First-principles data

r2SCAN-L gives ZrVAg (P4/nmm) an electronic DOS in a window of about ±0.2 eV centered on the Fermi energy of 0.868 states/eV per atom.